DFT results

| Compound | Symmetry | System | Method | Remark | Result |
|---|---|---|---|---|---|
| appearance of Br⁺ from gaseous TaBr2 under electron impact (co-products: TaBr + 2 e⁻) | - | - | B2GP-PLYP-D3(BJ)//ωB97X-D3(BJ) | not checked against measurements; includes a large, rough spin-orbit shift; a ground state's spin is unsure; spin-contaminated | 0 K thermochemical threshold energy 16.23 eV |
| the gas-phase ion-pair formation e⁻ + AlH(nBu) → Al(nBu)⁺ + H⁻ + e⁻ | - | - | B2GP-PLYP-D3(BJ)//ωB97X-D3(BJ) | not checked against measurements | 0 K thermochemical threshold energy 8.60 eV |
| NiSi | Pnma | randomly placed interstitial N atoms, 3.1 per 100 lattice sites | GGA-PBEsol | a cell changed shape, which a film might not allow | shortest N–N distance 2.80 angstrom; smallest separation between any nitrogen atom and its nearest nickel neighbour 1.87 angstrom; smallest separation between any nitrogen atom and its nearest silicon neighbour 1.71 angstrom; shortest Ni–Ni distance 2.52 angstrom; smallest separation between any nickel atom and its nearest silicon neighbour 2.17 angstrom; shortest Si–Si distance 2.52 angstrom |
| an isolated pair of neutral Zn and Ga atoms | - | lowest electronic state found | scalar-relativistic r²SCAN | - | energy difference ΔE between the second-lowest and lowest electronic configurations found at a separation of 2.2 Å 0.92 eV; energy difference ΔE between the second-lowest and lowest electronic configurations found at a separation of 2.4 Å 0.64 eV |
| an isolated pair of neutral C and Xe atoms | - | lowest electronic state found | scalar-relativistic r²SCAN | - | energy difference ΔE between the second-lowest and lowest electronic configurations found at a separation of 0.5 Å 0.85 eV; energy difference ΔE between the second-lowest and lowest electronic configurations found at a separation of 0.6 Å 0.27 eV; energy difference ΔE between the second-lowest and lowest electronic configurations found at a separation of 0.8 Å 0.27 eV; energy difference ΔE between the second-lowest and lowest electronic configurations found at a separation of 0.9 Å 0.35 eV; energy difference ΔE between the second-lowest and lowest electronic configurations found at a separation of 1 Å 0.79 eV |
| IrF/IrSi(011), Si-terminated, axes b < a < c | - | - | optB88-vdW//rev-vdW-DF2 | the same calculation in rev-vdW-DF2 missed its lab check | formation energy relative to Ir(s), HF(g) and H2(g) 0.46 eV |
| low-density non-crystalline InGaZnO4 (mass density 4.75 g/cm³) | - | O atom (bonded to 1 In, 1 Ga and 1 Zn; 3.67 Å from the defect) at interstitial H (charge -1; as H on metal; nearest metals Ga at 1.5 Å, Ga at 3.6 Å, Ga at 3.6 Å and Zn at 3.9 Å) | r²SCAN | not checked against measurements; a learned potential made the glass; usually not the lowest form at this charge; without the cell's charged background, about 0.2 eV higher per unit of positive charge; with the core hole its sign may differ | initial-state O 1s core-level shift (CLS) from the mean O binding energy in the defect-free film -0.32 eV; initial-state oxygen 1s core-electron binding energy minus that of the same atom without the defect -0.03 eV |
| monoclinic hafnia | - | substitutional W on the Hf site, lowest-energy configuration for each charge state | HSE | the supercell may bias an open shell's anisotropy; not checked against measurements | change in defect formation energy at -1.5% volumetric strain under hydrostatic deformation, charge state 0 -51 meV; change in defect formation energy at +1.5% volumetric strain under hydrostatic deformation, charge state 0 57 meV; change in defect formation energy at -2% biaxial strain in the (001) plane for charge state 0 -96 meV; change in defect formation energy at +2% biaxial strain in the (001) plane for charge state 0 67 meV; change in defect formation energy at -1% strain under uniaxial stress along [100], charge state 0 -7 meV; change in defect formation energy at +1% strain under uniaxial stress along [100], charge state 0 8 meV |
| structurally distorted (100)-oriented cubic TaN with a bare surface | - | C atom (bonded to 3 H and Al) of intact adsorbed AlMe3, areal coverage of 0.65 per square nanometer | RPBE ΔSCF on r²SCAN+rVV10 geometries | its lab check passed, but had no case like this; the thin slab distorts; the surface is metastable, as it has a lower form; the slab is probably too thin, so it may be 0.4 eV off | C 1s core-level binding energy (CLBE, Fermi-level reference, aligned to one measured peak) 284.26 eV |
| splitting of SiI2CH2CHCH2* into CH2CHCH2* + SiI2* on the mixed cobalt/silicon-terminated CoSi(100) surface | - | - | r²SCAN+rVV10//rev-vdW-DF2 | not checked against measurements; a pose with a barely broken bond is lower; the slab's lower magnetic state isn't used | reaction energy for separately adsorbed reactants and products -0.40 eV |
| clean Ru(0001) surface | - | reaction HfCl4 → HfCl3* + Cl* at a full inhibitor layer of acetylacetone (enol) (bound by Hacac → C5H7O2* + ½ H2; 2.5 per nm²), 1.57 nm² supercell | optB88-vdW//r²SCAN+rVV10 | not checked against measurements; the inhibitors move aside, over an unknown barrier | apparent activation energy relative to the separated reactants -0.83 eV; activation energy E_a referenced to the adsorbed state 0.43 eV; E_TS(inhibited) − E_TS(uninhibited), each at its best site 1.42 eV; reaction energy before product desorption, relative to the separated reactants -1.19 eV |
| 3C-silicon carbide | - | vacant Si site, 3C polytype, charge +1, spin 1/2, about C2v symmetry, nucleus: Si with 4 C at 1.85 to 1.90 Å, 1.85 Å from the atom with the most spin, mean of 6 alike | DD-PBE0 on HSE06 geometries | a lower, rearranged state exists; the state is in doubt; may be spin-contaminated; the isotropic part lacks core polarization | isotropic HFCC of ²⁹Si 25.3 MHz; b(²⁹Si) (A∥ = a + 2b) 0.75 MHz |